Simulation summary

Task: estimate the DFT (PBE) result for Ti₃TaSi₃Ge (Pmm2, No. 25).
Answer: DOS near EF (about ±0.2 eV) 0.600 states/eV per atom

Task: estimate the DFT-LDA result for Sc2In2AlN5 (R3m).
Answer: formation enthalpy -1.19 eV/atom

Task: estimate the r2SCAN meta-GGA result for ordered Ge₀.₅SiSn₀.₅C (Cm, No. 8) (+1.5% strain along [010], no Poisson relaxation).
Answer: mean nearest-neighbour distance 2.027 Å, shortest Ge–X distance (X in the first shell) 2.310 Å and longest center-to-vertex distance in the Ge coordination polyhedron 2.551 Å

Task: estimate the DFT (PBE) result for PbMnF₆ (P4/mmm, No. 123).
Answer: net spin moment 0.48 μ_B/atom

Q: What does DFT-LDA give for BaSrZr2O6 (P4/mmm) (+4.5% shear strain between [100] and [001]) (remark: doubtful)?
A: The direction-averaged hole mass mh (harmonic mean) is 1.232 m₀.

Q: What does DFT (PBE) give for Ge2Si3 (Cm) (at 1 GPa)?
A: The electron effective mass is 0.23 m₀.

Q: What does LDA (VWN) give for Ru₃Ta₃Ge₂Si (P6̄, No. 174)?
A: The DOS at the Fermi level is 0.715 states/eV per atom.

Task: estimate the CHGNet 0.3.0 (machine-learned potential) result for MoTi₃CN (Imm2, No. 44) (uniaxial [010] strain of -3%).
Answer: average volume per atom 12.5 A^3/atom